First-principles data

With PBEsol, we obtain for hexagonal SrZnOTe(11-20) surface [P6_3mc, no. 186] (d_slab = 4.2 Å) an electron affinity χ of 2.23 eV.
Experimentally, bulk CaHg (B2 (CsCl type), Pm-3m) has a band gap of 0 eV (a metal, no gap). Calculations on CsCl-type CaHg(110) surface (d_slab = 10.5 Å) with r²SCAN yield a calculated energy band gap of 0.00 eV.
With r²SCAN, we obtain for monoclinic Sc4AsTe3Se [Cm, no. 8] a mean atomic volume of 25.8 Å³ per atom.
Calculations on orthorhombic TiCoAl4(010) surface [Amm2, no. 38] (d_slab = 5.9 Å) with HSE06 yield an E_vac − EF of 4.29 eV.
Calculations on trigonal Pb6S5Se [P-3m1, no. 164] with r²SCAN+rVV10+SOC yield a calculated occupied-unoccupied gap of 0.048 eV.
Calculations on monoclinic Rb2Li4Ac2Bi3Sb [Cm, no. 8] with PBEsol (remark: doubtful) yield an orientationally averaged electronic relative permittivity εr,∞ of 11.27 and a n_avg (long-wavelength limit, mean over directions) of 3.357.
With SCAN+rVV10, we obtain for hexagonal La3CrAlS7 [P6_3, no. 173] a maximum local spin moment of 3.641 μB.
With HISS, we obtain for the (110) surface of EuHg [Pm-3m] (5.4 Å film) a calculated energy band gap of 0.00 eV.
Calculations on SrCd6Ag4 [P-6m2] with PET-OMat-S (machine-learned potential) yield a mean atomic volume of 23.3 Å³ per atom.
With vdW-DF2, we obtain for a neutral Co vacancy (site 2 of 3) in RuCo7Si8 [R3] (32-atom cell) an average DOS within approximately ±0.4 eV of the Fermi level of 0.471 states/eV per atom.
Calculations on the (110) surface of ScFeIrRh [F-43m] (4.4 Å film) with PBEsol yield a total magnetic moment per atom of 0.83 μ_B/atom.
Calculations on SmBiO2Br2 [P4mm] with HSE06 yield a total magnetic moment per atom of 0.83 μ_B/atom.
With HISS+SOC, we obtain for rhombohedral CaLa2P(11-20) surface [R-3m, no. 166] (d_slab = 4.0 Å) an E_vac − EF of 2.44 eV.
Calculations on magnesium at the bismuth position (site 2 of 2) in orthorhombic Pd3Bi [Pmma, no. 51] (1 out of 8) with PBEsol yield a substitution energy E_sub of -0.89 eV.
Calculations on the neutral sulfur vacancy (site 4 of 4) in hexagonal WMo2VS8 [P-6m2, no. 187] (36 atoms per supercell, pure elements as reference) with PBEsol (remark: doubtful: it includes the strain energy of another functional's geometry) yield a ΔEf of 1.59 eV.
Calculations on W substituting for Al in A15 Nb3Al [Pm-3n] (1 in 8) with r²SCAN+SOC yield an average DOS within approximately ±0.4 eV of the Fermi level of 1.076 states/eV per atom.
With r²SCAN, we obtain for iodine at the selenium position in monoclinic Cd2Hg2S3Se [Pm, no. 6] (1 out of 4) a calculated widest gap in the density of states around EF of 0.470 eV and a calculated occupied-unoccupied gap of 0.000 eV.
With MACE-MPA-0+D3(BJ) (machine-learned potential), we obtain for arsenopyrite-type IrN2(010) surface (d_slab = 9.8 Å) (remark: doubtful) a surface energy γ of 2.56 J/m².
Calculations on Ta substituting for Ca in orthorhombic CaZrO3 [Pnma] (12.5% Ta) with HSE06 (remark: doubtful: the result may have an error that comes from the set-up or the analysis) yield a mean dopant-site bond length (CN = 8) of 2.435 angstrom.
With DSH, we obtain for germanium at the arsenic position in trigonal BaMgAsH [P3m1, no. 156] (1 out of 9) (remark: doubtful) a calculated widest gap in the density of states around EF of 1.366 eV.
With HSE06, we obtain for tetragonal PtAuCuIn(100) surface [I-4m2, no. 119] (d_slab = 6.0 Å) (remark: doubtful: it includes the strain energy of another functional's geometry) a surface energy γ of 1.22 J/m².
Calculations on tetragonal Ba2La4As3N2(101) surface [I4/mmm, no. 139] (d_slab = 4.8 Å) with HISS yield an average DOS within approximately ±0.2 eV of the Fermi level of 0.416 states/eV per atom.
With rVV10, we obtain for lead at the arsenic position (3-fold site) in rhombohedral As3Se2 [R-3m, no. 166] (1 out of 21) an average DOS within approximately ±0.4 eV of the Fermi level of 0.325 states/eV per atom.
With MACE-MPA-0 (machine-learned potential), we obtain for tetragonal Rh2CoAl3 [P4/mmm, no. 123] an E_form of -0.93 eV atom⁻¹.